oxygen interstitial in the asymmetric 61.9° (1 -5 5)/(-7 -1 1) coincidence boundary (Σ17) of bcc molybdenum, site at rank 38 of 60 in descending stability according to a machine-learned interatomic potential, solute atoms per area 0.71 nm⁻² by r2SCAN (remark: may depend on the cell's size) => minimum O-Mo internuclear distance 2.00 Å, net Bader charge of the O solute atom -1.29 e, Voronoi cell volume of the O solute 9.9 Å3